| Compound | Space group | System | Functional | Remark | Mean Fermi velocity ⟨vF⟩ [10⁵ m/s] |
|---|---|---|---|---|---|
| tetragonal Pd3Cu | I4/mmm | - | r²SCAN+rVV10 | - | 2.477 |
| tetragonal AuIn | I41/amd | - | r²SCAN-L | doubtful | 10.07 |
| orthorhombic LaInGaSn | Pmmm | - | HISS+SOC | doubtful | 6.565 |
| tetragonal Rh2InSn | P4/mmm | - | PBEsol | doubtful | 4.770 |
| cubic TaRuNiAl | F-43m | - | r2SCAN | - | 3.397 |
| monoclinic In2CuAg | Pm | - | PBEsol | doubtful | 10.29 |
| tetragonal AuInGa2 | P4/mmm | at the lattice parameters of AuInSn2 | HSE06 | doubtful | 9.339 |
| cubic ordered W0.5Mo0.5 | Fd-3m | - | GAM | doubtful | 5.041 |